First-principles data

Ag3Pt3La2 (space group No. 38) by DFT (LDA) → N(E) within ~0.2 eV of E_F 0.488 states/eV per atom
FeMg2Al3Ga3 (space group P-62m) by DFT-PBEsol → N(E) within ~0.2 eV of E_F 0.543 states/eV per atom
Au4Ni (space group No. 139) by DFT (r2SCAN) → N(E) within ~0.2 eV of E_F 0.466 states/eV per atom
Ir3Si2 (space group No. 164), (0001)-plane biaxial strain: +2%, cell clamped out of plane by vdW-DF3-opt1 → N(E) within ~0.2 eV of E_F 0.219 states/eV per atom, E(ε) − E(0) 20.03 meV/atom, half-trace of the in-plane stress tensor (compression negative) 10.88 GPa
TaZr4N4 (space group No. 87), ε_biax = +2% in the (001) plane by BEEF-vdW → N(E) within ~0.2 eV of E_F 0.368 states/eV per atom, E(ε) − E(0) 16.51 meV/atom, half-trace of the in-plane stress tensor (compression negative) 9.747 GPa
Ni3Pt5Co2 (space group No. 12), ε_biax = +1.6% in the (001) plane by DFT-PBEsol → N(E) within ~0.2 eV of E_F 1.275 states/eV per atom, spin polarisation of the electronic states near the Fermi level -57.16 %, maximum local spin moment 1.930 μB, E(ε) − E(0) 7.791 meV/atom, half-trace of the in-plane stress tensor (compression negative) 5.995 GPa
L12 Ir3Sc by hybrid DFT (HSE06) → N(E) within ~0.2 eV of E_F 0.789 states/eV per atom, mean Fermi speed 4.581 10⁵ m/s, Voigt–Reuss–Hill shear modulus 147.0 GPa, isotropic Young's modulus in the Voigt–Reuss–Hill (VRH) scheme 373.5 GPa, elastic modulus C11 397.3 GPa, elastic modulus C12 208.0 GPa
CsMg2Pb2As3 (space group Pmmm) by AM05 → N(E) within ~0.2 eV of E_F 0.133 states/eV per atom